GdCo9Si4 in I4/mcm was studied in r²SCAN, where its per-atom electron population of the occupied Gd(5d) states equals 2.3, its occupied Gd 5d band center relative to the Fermi level equals -3.04 eV, its per-atom electron population of the occupied Gd(4f) states equals 7.1, its occupied Gd 4f band center relative to the Fermi level equals -4.93 eV, its per-atom electron population of the occupied Co(3d) states equals 7.9 and its occupied Co 3d band center relative to the Fermi level equals -2.41 eV. GaMgMnRu in F-43m was studied in r²SCAN, where its per-atom electron population of the occupied Mn(3d) states equals 5.6, its occupied Mn 3d band center relative to the Fermi level equals -3.22 eV, its per-atom electron population of the occupied Ru(4d) states equals 7.8, its occupied Ru 4d band center relative to the Fermi level equals -2.04 eV, its per-atom electron population of the occupied Ga(4s) states equals 1.3 and its occupied Ga 4s band center relative to the Fermi level equals -7.36 eV. Zr2Ru5ZnB2 in P4/mbm was studied in r²SCAN, where its per-atom electron population of the occupied Zr(4d) states equals 2.8, its occupied Zr 4d band center relative to the Fermi level equals -2.69 eV, its per-atom electron population of the occupied Ru(4d) states equals 7.4, its occupied Ru 4d band center relative to the Fermi level equals -2.48 eV, its per-atom electron population of the occupied Zn(3d) states equals 9.9 and its occupied Zn 3d band center relative to the Fermi level equals -6.88 eV. Within r2SCAN+U, Co2LaO6Y in Pmc2_1 is found to have a per-atom electron population of the occupied Co(3d) states of 7.1, a band center ε_3d − E_VBM of occupied Co states of -2.25 eV, a per-atom electron population of the occupied O(2p) states of 4.9 and a band center ε_2p − E_VBM of occupied O states of -2.52 eV. Within r²SCAN, CaIn2HfO6 in R3 is found to have a per-atom electron population of the occupied O(2p) states of 5.0 and a band center ε_2p − E_VBM of occupied O states of -1.59 eV. Within r²SCAN, M'-thulium tantalate is found to have a per-atom electron population of the occupied Tm(5d) states of 1.1, a band center ε_5d − E_VBM of occupied Tm states of -2.93 eV, a per-atom electron population of the occupied Ta(5d) states of 2.3, a band center ε_5d − E_VBM of occupied Ta states of -3.57 eV, a per-atom electron population of the occupied O(2p) states of 4.9 and a band center ε_2p − E_VBM of occupied O states of -2.22 eV. InLa4Sn3 in Pmm2 was studied in r²SCAN, where its per-atom electron population of the occupied In(5p) states equals 2.1, its occupied In 5p band center relative to the Fermi level equals -1.61 eV, its per-atom electron population of the occupied Sn(5s) states equals 1.3, its occupied Sn 5s band center relative to the Fermi level equals -7.31 eV, its per-atom electron population of the occupied Sn(5p) states equals 2.8 and its occupied Sn 5p band center relative to the Fermi level equals -2.05 eV. Cu12GaZn3 in P4/mmm was studied in r²SCAN, where its per-atom electron population of the occupied Ga(4p) states equals 2.9 and its occupied Ga 4p band center relative to the Fermi level equals -4.17 eV.